Q: What does DFT-r2SCAN give for interstitial O at the coincidence interface of B20 CoSi(001) with TiN(001) (most stable site, one solute atom per 0.77 nm², matched at 4:9 surface cells, rotated by 0°, TiN strained by -2.4% and -2.4%) (remark: an idealized interface, with no sites tried inside the TiN; may not be fully relaxed; the host has moments that may be an artifact; the interface was relaxed in a higher electronic state)?
A: The distance from the O solute to the nearest Si atom is 1.78 angstrom, the distance from the O solute to the nearest Co atom is 1.99 angstrom, the distance from the O solute to the nearest Ti atom is 2.03 angstrom, the q_Bader of the O solute is -1.61 e and the Voronoi cell volume of the O solute is 9.8 Å^3.